First-principles data

Task: estimate the harmonic transition-state theory on optB88-vdW//rev-vdW-DF2 result for the reaction Ru(acac)2(CO)2* → Ru(CH3C(O)CHC(CH2)O)(acac)(CO)2* + H* on Ru(10-15) precovered with 8.9 H per nm² (1.69 nm² cell, acac: acetylacetonate) (remark: the same calculation in rev-vdW-DF2 missed its lab check on clean surfaces' barriers; may be too fast, as any rise to the separated fragments isn't counted).
Answer: log10(k1/s⁻¹), forward step, T = 200 °C 5.2, log10(k1/s⁻¹), forward step, T = 300 °C 6.4 and log10(k1/s⁻¹), forward step, T = 400 °C 7.2

Q: What does harmonic transition-state theory on r2SCAN+rVV10//rev-vdW-DF2 give for the reaction MoCp(CO)2(NO)* → Mo(cyclo[CCHCHCHCH])(CO)2(NO)* + H* on Mo(110) precovered with 4.6 NH per nm² (1.75 nm² cell) (remark: the same calculation in rev-vdW-DF2 missed its lab check on clean surfaces' barriers; an adsorbed state may be short-lived; the barrier may be far too high, as the path may not begin at the reactant's lowest pose; may be too fast, as any rise to the separated fragments isn't counted)?
A: The log10(k1/s⁻¹), forward step, T = 200 °C is 0.5, the log10(k1/s⁻¹), forward step, T = 300 °C is 2.8 and the log10(k1/s⁻¹), forward step, T = 400 °C is 4.4.

Q: What does harmonic transition-state theory on RPBE//rev-vdW-DF2 give for the reaction IrCp(CO)2* + H* → Ir(CO)2* + CpH* on Ir(111) (remark: an adsorbate's ring lies on the surface, and has nearly left its metal; the saddle is only one stage's, and another may be higher; a lower path, on which other bonds change too, may exist; DFT didn't follow the whole path)?
A: The log10 of the forward reaction rate per site in s⁻¹ at unit coverages and 200 °C is 1.8, the log10 of the forward reaction rate per site in s⁻¹ at unit coverages and 300 °C is 3.9 and the log10 of the forward reaction rate per site in s⁻¹ at unit coverages and 400 °C is 5.3.

Q: What does harmonic transition-state theory on rev-vdW-DF2 give for the reaction SiH4* → SiH3* + H* on Rh(111) precovered with 1.3 hfac per nm² (1.57 nm² cell, hfac: hexafluoroacetylacetonate) (remark: this method missed its lab check on clean surfaces' barriers; an adsorbed state may be short-lived; only a state on top of the layer, and a chemisorbed one may have been missed; it may split as it lands; no saddle, as the path falls straight to the products; further bonds break past the saddle)?
A: The log10(k1/s⁻¹), forward step, T = 200 °C is 12.8, the log10(k1/s⁻¹), forward step, T = 300 °C is 12.8 and the log10(k1/s⁻¹), forward step, T = 400 °C is 12.8.

Q: What does harmonic transition-state theory on rev-vdW-DF2 give for the reaction Ni(iPr-amd)2* → Ni(iPr-amd)* + iPr-amd* on Ni/Si-terminated NiSi(111) precovered with 3.9 CH3 per nm² (1.54 nm² cell, iPr-amd: N,N'-diisopropylacetamidinate) (remark: this method missed its lab check on clean surfaces' barriers; an adsorbed state may be short-lived; the surface itself rearranges; the layer rearranges into a higher form than its reference, and a lower one may exist; a lower path may have been missed; may be too fast, as any rise to the separated fragments isn't counted)?
A: The log10(k1/s⁻¹), forward step, T = 200 °C is 4.1, the log10(k1/s⁻¹), forward step, T = 300 °C is 4.7 and the log10(k1/s⁻¹), forward step, T = 400 °C is 5.1.

Q: What does harmonic transition-state theory on rev-vdW-DF2 give for the reaction Si(CH3)3(OCH(CH2N(CH3)2)(CH3))* → dmap* + Si(CH3)3* on Ni(111) (dmap: 1-dimethylamino-2-propoxide) (remark: this method missed its lab check on barriers)?
A: The log10(k1/s⁻¹), forward step, T = 200 °C is -3.0, the log10(k1/s⁻¹), forward step, T = 300 °C is -0.5, the log10(k1/s⁻¹), forward step, T = 400 °C is 1.3, the lg(k_rev/s⁻¹) at 300 °C, site-normalised, unit coverages is -1.9 and the log10 of the reaction probability per gas-surface collision at 300 °C is -7.3.

Q: What does harmonic transition-state theory on RPBE//rev-vdW-DF2 give for adsorbed CH2NCH → adsorbed CH2NC + adsorbed H on η2-CuAl(001) with Al/Cu termination, lattice axes labelled so that b < c < a?
A: The log10(k1/s⁻¹), forward step, T = 200 °C is -0.9, the log10(k1/s⁻¹), forward step, T = 300 °C is 1.7, the log10(k1/s⁻¹), forward step, T = 400 °C is 3.6 and the lg(k_rev/s⁻¹) at 300 °C, site-normalised, unit coverages is 8.1.

Q: What does harmonic transition-state theory on RPBE//rev-vdW-DF2 give for the surface reaction AlCl3* → AlCl2* + Cl* on the (110) face of NiAl with mixed Al–Ni termination and 2.4 preadsorbed OCH(CH3)CH2N(CH3)2 per nm² (1.64 nm² cell, dmap: 1-dimethylamino-2-propoxide) (remark: the layer has a lower arrangement that the search missed; the saddle has no imaginary mode on a rigid slab; the layer rearranges into a higher form than its reference, and a lower one may exist; may be too fast, as any rise to the separated fragments isn't counted)?
A: The log10(k1/s⁻¹), forward step, T = 200 °C is 11.6, the log10(k1/s⁻¹), forward step, T = 300 °C is 11.8 and the log10(k1/s⁻¹), forward step, T = 400 °C is 11.9.

Task: estimate the harmonic transition-state theory on r2SCAN+rVV10//rev-vdW-DF2 result for the surface reaction cyclo[C(CH2)CCHCHCH]* -> cyclo[C(CH2)CCCHCH]* + H* on the (110) face of D0₂₃ ZrAl3, Al-terminated (remark: the same calculation in rev-vdW-DF2 missed its lab check on barriers).
Answer: log10(k1/s⁻¹), forward step, T = 200 °C 1.3, log10(k1/s⁻¹), forward step, T = 300 °C 3.4, log10(k1/s⁻¹), forward step, T = 400 °C 4.8 and lg(k_rev/s⁻¹) at 300 °C, site-normalised, unit coverages 0.3

Q: What does harmonic transition-state theory on rev-vdW-DF2 give for the reaction Mo(N(CH3)2)4* → Mo(N(CH3)2)3* + N(CH3)2* on Si-terminated tetragonal MoSi2(112) precovered with 19.4 Mo per nm² (1.65 nm² cell) (remark: this method missed its lab check on clean surfaces' barriers; may be too fast, as any rise to the separated fragments isn't counted)?
A: The log10(k1/s⁻¹), forward step, T = 200 °C is 9.5, the log10(k1/s⁻¹), forward step, T = 300 °C is 10.1, the log10(k1/s⁻¹), forward step, T = 400 °C is 10.5 and the log10 of the reaction probability per gas-surface collision at 300 °C is 0.0.

Q: What does harmonic transition-state theory on r2SCAN+rVV10//rev-vdW-DF2 give for the reaction AlCl3* → AlCl2* + Cl* on Al-terminated RuAl(100) precovered with 2.5 Me-amd per nm² (1.61 nm² cell, Me-amd: N,N'-dimethylacetamidinate) (remark: the same calculation in rev-vdW-DF2 missed its lab check on clean surfaces' barriers; the layer rearranges into a higher form than its reference, and a lower one may exist; the barrier may be too high, as the path starts above the reactants' lowest state; the saddle has no imaginary mode on a rigid slab; may be too fast, as any rise to the separated fragments isn't counted)?
A: The log10(k1/s⁻¹), forward step, T = 200 °C is 6.2, the log10(k1/s⁻¹), forward step, T = 300 °C is 7.3 and the log10(k1/s⁻¹), forward step, T = 400 °C is 8.1.